- SnHg4SeTe4 [Imm2]: HISS+SOC volume per atom 35.1 Å3/atom
- Y2CoPdC [P4/mmm], -1% biaxial strain in the (001) plane: r2SCAN volume per atom 17.3 Å3/atom
- Ta$_8$Ru$_3$Mg [P4/mmm]: r2SCAN+SOC volume per atom 17.0 Å3/atom
- Lu$_2$AsO$_2$ [I4/mmm]: HSE06 volume per atom 17.3 Å3/atom
- Ti$_2$AlN MAX phase: r2SCAN volume per atom 13.1 Å3/atom
- Ti$_5$CrMn$_6$ [Immm], at 2.5 GPa: r2SCAN volume per atom 12.5 Å3/atom
- SrAuAg [C2/m]: PBEsol volume per atom 24.1 Å3/atom
- ScTi$_2$CrO$_6$ [R3]: SevenNet-0 (machine-learned potential) volume per atom 11.2 Å3/atom
- Cd$_3$Zn$_2$S$_3$Te$_2$ [I$\bar{4}$m2]: PBEsol+D3 volume per atom 25.6 Å3/atom
- Hf2SiGeO8 [Pmma]: r2SCAN volume per atom 10.5 Å3/atom
- SrAuSn2 [Cmcm]: PBEsol volume per atom 26.9 Å3/atom
- C2H6Hg2O6S2 [C2/c], at 6 GPa: PET-OMat-S+D3(BJ) (machine-learned potential) volume per atom 10.5 Å3/atom
- Nb4W2CoAl [R-3m]: PBEsol volume per atom 16.0 Å3/atom
- TiNbZn4 [F-43m], -4.5% biaxial strain in the (001) plane: PBEsol volume per atom 13.6 Å3/atom
- Pt$_{16}$ZrBi [C2/m]: GFN1-xTB (tight binding) volume per atom 18.0 Å3/atom
- Mg$_2$TeS$_5$ [C2/c]: PBEsol volume per atom 21.4 Å3/atom
- As$_8$Te$_3$ [R$\bar{3}$m], at 1 GPa: r2SCAN+D3(BJ) volume per atom 23.5 Å3/atom
- Cd$_4$S$_2$SeTe [P3m1], -1% uniaxial strain along [0001]: MACE-MPA-0 (machine-learned potential) volume per atom 29.7 Å3/atom
- Ta4V5 [I4/mmm]: SG4 volume per atom 15.2 Å3/atom
- MgCdRh8Zn4Ge2 [I4/mmm]: SevenNet-l3i5 (machine-learned potential) volume per atom 14.4 Å3/atom
- Zn2Cd2S2TeSe [P4/mmm]: PBEsol volume per atom 20.6 Å3/atom
- CuInSn$_2$O$_6$ [R3]: PET-OMat-S (machine-learned potential) volume per atom 12.9 Å3/atom
- Mg$_3$Zn$_3$S$_4$Se$_2$ [P3m1]: PBEsol volume per atom 22.0 Å3/atom
- RhCo$_7$ [P$\bar{6}$m2]: r2SCAN volume per atom 11.2 Å3/atom